Within HSE06, V_O + S near the interface of a-HfO2 on a-In2O3 (0.0 Å deep in a-HfO2, measured from interface 1) (remark: one site in one model; the defect moves or rebonds away from this site; its depth differs with its charge) is found to have a spin-only total magnetic moment of the supercell, charge state +4 of 0.00 μB, a closest-neighbor bond length of the S atom, to O, charge state +4 of 1.569 Å and a q_IAO(S), charge state +4 of 0.98 e.
Within HSE06, V_As near the interface of coherently strained In0.5Ga0.5As on InP(001) (in the In0.5Ga0.5As, 0.8 Å away from interface 1, site bonded to 1 gallium and 3 indium atoms) (remark: one site in one model) is found to have a spin-only total magnetic moment of the supercell, charge state +2 of 1 μB, a shortest distance between In atoms on opposite sides of the vacancy, charge state +2 of 4.12 Å and a max. Hirshfeld spin per atom (In, q = +2) of 0.23 μB.
a C dangling bond (backed by three Si) with added SH near the interface of Al2O3 on 4H-SiC(0001) (distance from interface 2 1.1 Å, within 4H-SiC, (000-1) C-face in contact with Al2O3) was studied in HSE06 (remark: one site in one model; the passivant also bonds to other atoms; its depth differs with its charge), where its spin-only total magnetic moment of the supercell, charge state 0 equals 0.00 μB.
an O vacancy with 2 N in place of 2 O beside it near the interface of orthorhombic Hf0.5Zr0.5O2(100) on amorphous SiO2 (offset 0.3 Å from interface no. 1 toward the interior of the orthorhombic Hf0.5Zr0.5O2) was studied in HSE06 (remark: one site in one model), where its spin-only total magnetic moment of the supercell, charge state +2 equals 0.00 μB.
Within HSE06, a Si dangling bond (backed by three Si) with P in place of the Si near the interface of Si2N2O on Si(001) (1.0 Å into the Si from interface 2) (remark: one site in one model) is found to have a spin-only total magnetic moment of the supercell, charge state 0 of 0.00 μB, a closest-neighbor bond length of the P atom, to Si, charge state 0 of 2.324 Å and a q_IAO(P), charge state 0 of -0.26 e.
a Ga dangling bond (backed by three N) with Zn in place of the Ga near the interface of SiO2 on the polar faces of GaN (0.7 Å into the GaN from interface 1, the Ga face, (0001), of GaN against SiO2) was studied in HSE06 (remark: one site in one model), where its spin-only total magnetic moment of the supercell, charge state 0 equals 0.00 μB, its closest-neighbor bond length of the Zn atom, to N, charge state 0 equals 1.943 Å and its q_IAO(Zn), charge state 0 equals 1.48 e.
Within HSE06, a Ga dangling bond (backed by three N) with added NH2 near the interface of Al2SiO5 on GaN(0001) (depth 0.8 Å in the GaN, Ga-polar (0001) face against Al2SiO5, interface 1) (remark: one site in one model; the passivant also bonds to other atoms; its depth differs with its charge) is found to have a spin-only total magnetic moment of the supercell, charge state 0 of 0.00 μB.
an Mg atom on the Ga site of a Ga dangling bond backed by three N, near the interface of Si3N4 on the polar faces of Al0.25Ga0.75N (0.6 Å inside Al0.25Ga0.75N from interface 1, where its (0001) metal face meets Si3N4) was studied in HSE06 (remark: one site in one model), where its spin-only total magnetic moment of the supercell, charge state -1 equals 1 μB, its closest-neighbor bond length of the Mg atom, to N, charge state -1 equals 2.045 Å, its q_IAO(Mg), charge state -1 equals 1.58 e and its max. Hirshfeld spin per atom (Si, q = -1) equals 0.39 μB.
Within HSE06, V_O + Cl near the interface of a-La2O3 on a-SiO2 (0.5 Å deep in a-La2O3, measured from interface 1) (remark: one site in one model; its depth differs with its charge) is found to have a spin-only total magnetic moment of the supercell, charge state 0 of 1 μB, a closest-neighbor bond length of the Cl atom, to La, charge state 0 of 2.878 Å, a q_IAO(Cl), charge state 0 of -0.36 e and a max. Hirshfeld spin per atom (Si, q = 0) of 0.67 μB.
an O vacancy near the interface of amorphous Al2O3 on monolayer MoS2 (4.4 Å into the amorphous Al2O3 from interface 1, at a site bonded to 3 Al) was studied in HSE06+D3(BJ) (remark: one site in one model), where its spin-only total magnetic moment of the supercell, charge state +2 equals 0.00 μB and its shortest distance between Al atoms on opposite sides of the vacancy, charge state +2 equals 3.97 Å.
Within HSE06, Ga-on-As substitution close to the HfO2/GaAs(110) heterointerface (5.2 Å from interface 1 toward the GaAs bulk, top (110) GaAs/HfO2 boundary, bonds to 4 Ga) (remark: one site in one model) is found to have a spin-only total magnetic moment of the supercell, charge state -2 of 0.00 μB, a minimum bond length at the Ga atom (Ga–Ga bond), charge state -2 of 2.374 Å and a q_IAO(Ga), charge state -2 of -0.39 e.
vacant O site near the boundary between non-crystalline Y2O3 and non-crystalline SiO2 (layer: amorphous Y2O3, distance from interface 1: 3.7 Å, bonded atoms: 3 Y) was studied in HSE06 (remark: one site in one model), where its spin-only total magnetic moment of the supercell, charge state +1 equals 1 μB, its shortest distance between Y atoms on opposite sides of the vacancy, charge state +1 equals 3.78 Å and its max. Hirshfeld spin per atom (Y, q = +1) equals 0.23 μB.
Within HSE06, Al-on-Zr substitutional defect near the amorphous ZrO2/amorphous Al2O3 heterointerface (layer: amorphous ZrO2, distance from interface 1: 4.7 Å, bonded atoms: 6 O) (remark: one site in one model) is found to have a spin-only total magnetic moment of the supercell, charge state +1 of 0.00 μB, a closest-neighbor bond length of the Al atom, to O, charge state +1 of 1.790 Å and a q_IAO(Al), charge state +1 of 1.20 e.
Within HSE06, carbon on the oxygen site with added hydrogen near the interface of a-HfO2 on a-In3GaZn2O8 (6.4 Å deep in a-In3GaZn2O8, measured from interface 2) (remark: one site in one model; the passivant doesn't stay bonded at the defect) is found to have a spin-only total magnetic moment of the supercell, charge state +6 of 1 μB and a max. Hirshfeld spin per atom (C, q = +6) of 0.50 μB.
Within HSE06, interstitial H defect near the a-SiO2/β-Ga2O3 interface with (-201) orientation (0.1 Å into the β-Ga2O3 from interface 2, bonded to 1 O at charge +1, bonded to 1 Ga at charge -1) (remark: one site in one model; the H stays a proton, with its electrons on the stack's own atoms) is found to have a spin-only total magnetic moment of the supercell, charge state 0 of 1 μB, a closest-neighbor bond length of the H atom, to O, charge state 0 of 0.979 Å, a q_IAO(H), charge state 0 of 0.39 e and a max. Hirshfeld spin per atom (Ga, q = 0) of 0.53 μB.
near-interface V_P, fully strained (pseudomorphic) In0.5Ga0.5P on GaAs(001) (in the In0.5Ga0.5P, 3.5 Å away from interface 1, site bonded to 2 gallium and 2 indium atoms) was studied in HSE06 (remark: one site in one model), where its spin-only total magnetic moment of the supercell, charge state +1 equals 0.00 μB and its shortest distance between In atoms on opposite sides of the vacancy, charge state +1 equals 3.06 Å.
one N atom on free-standing graphene with a 21.8° tilt boundary of pentagons and heptagons (at the transition state for passing through) was studied in r²SCAN+rVV10 (remark: bonds of the sheet break open), where its net magnetic moment equals 1 μB.
a regular Ge–Ge bond with 2 extra H near the interface of Ge(001) capped by GeO2 (model 2) (0.0 Å deep in Ge, measured from interface 1) was studied in HSE06 (remark: one site in one model; the passivant doesn't stay bonded at the defect), where its spin-only total magnetic moment of the supercell, charge state +2 equals 0.00 μB.
Ga-on-As substitution close to the Al2O3/In0.5Ga0.5As(110) heterointerface (IF 2, lower (110) In0.5Ga0.5As face against Al2O3, depth 9.1 Å in In0.5Ga0.5As, NN: 2 Ga, 2 In) was studied in HSE06 (remark: one site in one model), where its spin-only total magnetic moment of the supercell, charge state +1 equals 1 μB, its minimum bond length at the Ga atom (Ga–Ga bond), charge state +1 equals 2.438 Å, its q_IAO(Ga), charge state +1 equals -0.05 e and its max. Hirshfeld spin per atom (Ga, q = +1) equals 0.23 μB.
an O vacancy near the interface of orthorhombic HfO2(100) on amorphous Al2O3 (5.8 Å into the orthorhombic HfO2 from interface 2, at a site bonded to 3 Hf) was studied in HSE06 (remark: one site in one model), where its spin-only total magnetic moment of the supercell, charge state +1 equals 1 μB, its shortest distance between Hf atoms on opposite sides of the vacancy, charge state +1 equals 3.61 Å and its max. Hirshfeld spin per atom (Hf, q = +1) equals 0.28 μB.
lithium adatom on a free-standing trigonal-prismatic (2H) MoTe2 monolayer was studied in HSE06 (remark: may be a broken-symmetry spin state; such sites, shapes and spins missed their lab check), where its total spin moment, charge state -1 equals 0.0 μB.
Within HSE06, C on Si's site with added F near the interface of SiO2 on the polar faces of 4H-SiC (5.8 Å into the 4H-SiC from interface 1, the Si face, (0001), of 4H-SiC against SiO2) (remark: one site in one model) is found to have a spin-only total magnetic moment of the supercell, charge state +1 of 0.00 μB.
an adatom of H on free-standing monolayer WSi2N4 was studied in HSE06 (remark: such sites, shapes and spins missed their lab check), where its total spin moment, charge state +1 equals 0.0 μB, its shortest H–N bond length, charge state +1 equals 1.03 Å, its vertical height of H above the outermost atomic layer of the monolayer, charge state +1 equals 1.08 Å, its Bader net charge on hydrogen in charge state +1 equals 0.45 e, its total spin moment, charge state 0 equals 1 μB and its shortest H–Si bond length, charge state 0 equals 1.47 Å.
a regular Si-Si bond with an added F atom near the Si4O5N2/Si(001) interface (0.1 Å deep in a-Si4O5N2, measured from interface 2) was studied in HSE06 (remark: one site in one model; its depth differs with its charge), where its spin-only total magnetic moment of the supercell, charge state 0 equals 1 μB, its closest-neighbor bond length of the F atom, to Si, charge state 0 equals 1.581 Å, its q_IAO(F), charge state 0 equals -0.54 e and its max. Hirshfeld spin per atom (Si, q = 0) equals 0.47 μB.